[DFT-PBEsol] cubic Co (Fm-3m, No. 225), [110] tensile deformation with full transverse and shear relaxation (remark: past the first instability in PBEsol): net magnetic moment M per 1-atom cell at tensile strain ε = 6.2% = 1.63 Bohr magnetons, net magnetic moment M per 1-atom cell at tensile strain ε = 7.5% = 1.64 Bohr magnetons, net magnetic moment M per 1-atom cell at tensile strain ε = 8.6% = 1.64 Bohr magnetons, net magnetic moment M per 1-atom cell at tensile strain ε = 10% = 1.65 Bohr magnetons, net magnetic moment M per 1-atom cell at tensile strain ε = 12.5% = 1.67 Bohr magnetons